First-principles data

Formula; Case; Method; Remark; Activation energy of the lowest-barrier elementary jump [eV]
an extra Si atom in amorphous Ru50Zr50; relaxed from the largest voids, mean over sites; DFT (r2SCAN); "this method missed its lab check; a learned potential made the glass; some hops don't start from their lowest state; single hops understate the barrier to diffusion"; 1.16